Relaxed structures from a DFT study of cleavage through a sheet of Ru on Cu sites in the (111) plane of Cu (Fm-3m); 6.03 Ru per nm² or 1 per 3 primitive cells of the plane, neutral cell, cut between atomic planes 2.06 Å apart

They can include metastable forms, forms that only their symmetry keeps from distorting, and reference structures, such as a clean host or a free molecule. Many lattices were held, and may come from another functional. Learned potentials proposed many of the starting structures, and made any amorphous part.

A slab (20 Cu and 1 Ru atoms), relaxed in r2SCAN with the first 3 atoms held:
21
Lattice="3.7901 -2.1882 0 3.7901 2.1882 0 0 0 24.9" pbc="T T F"
Cu 1.264 0.728 12.439
Cu 3.791 0.728 12.439
Cu 6.317 0.728 12.439
Cu 1.264 0.728 6.288
Cu 3.791 0.728 6.297
Cu 6.317 0.728 6.297
Cu 3.79 -0.73 8.337
Cu 2.528 1.458 8.337
Cu 5.054 1.458 8.337
Cu 2.529 -0.002 10.387
Cu 5.054 0.001 10.387
Cu 3.789 2.186 10.387
Cu 3.788 -0.729 14.5
Cu 2.53 1.459 14.5
Cu 5.054 1.455 14.5
Cu 2.534 -0.005 16.561
Cu 5.054 0.006 16.561
Cu 3.784 2.184 16.561
Ru 1.264 0.728 18.613
Cu 3.791 0.728 18.716
Cu 6.317 0.728 18.716

A slab (20 Cu and 1 Ru atoms, net moment 1.1 μB), relaxed in r2SCAN with the first 3 atoms held:
21
Lattice="3.7901 -2.1882 0 3.7901 2.1882 0 0 0 24.9" pbc="T T F"
Cu 1.264 0.728 12.439
Cu 3.791 0.728 12.439
Cu 6.317 0.728 12.439
Cu 1.264 0.728 6.287
Cu 3.791 0.728 6.294
Cu 6.317 0.728 6.294
Cu 3.79 -0.73 8.335
Cu 2.528 1.458 8.335
Cu 5.054 1.458 8.335
Cu 2.529 -0.002 10.386
Cu 5.054 0.001 10.386
Cu 3.789 2.186 10.386
Cu 3.79 -0.73 14.5
Cu 2.528 1.458 14.5
Cu 5.054 1.457 14.5
Cu 2.538 -0.007 16.562
Cu 5.054 0.012 16.562
Cu 3.78 2.181 16.562
Ru 1.264 0.728 18.618
Cu 3.791 0.728 18.717
Cu 6.317 0.728 18.717

A periodic cell of the crystal with a sheet of the guest (Cu20Ru), relaxed in r2SCAN with its height free:
{"group": "C2/m", "cell": {"a": 4.376, "b": 7.58, "c": 14.621, "beta": 95.73}, "sites": [["Cu", "4h", 0, 0.3332, 0.5], ["Cu", "4i", 0.0702, 0.5, 0.2124], ["Cu", "4i", 0.144, 0, 0.9298], ["Cu", "4i", 0.2136, 0.5, 0.6456], ["Cu", "8j", 0.0706, 0.1663, 0.2123], ["Cu", "8j", 0.1427, 0.3331, 0.9291], ["Cu", "8j", 0.2168, 0.1677, 0.646], ["Ru", "2c", 0, 0, 0.5]]}

A periodic cell of the crystal with a sheet of the guest (Cu20Ru, net moment 1 μB), relaxed in r2SCAN with its height free:
{"group": "C2/m", "cell": {"a": 4.376, "b": 7.58, "c": 14.621, "beta": 95.73}, "sites": [["Cu", "4h", 0, 0.3332, 0.5], ["Cu", "4i", 0.0702, 0.5, 0.2124], ["Cu", "4i", 0.144, 0, 0.9298], ["Cu", "4i", 0.2136, 0.5, 0.6456], ["Cu", "8j", 0.0706, 0.1663, 0.2123], ["Cu", "8j", 0.1427, 0.3331, 0.9291], ["Cu", "8j", 0.2168, 0.1677, 0.646], ["Ru", "2c", 0, 0, 0.5]]}
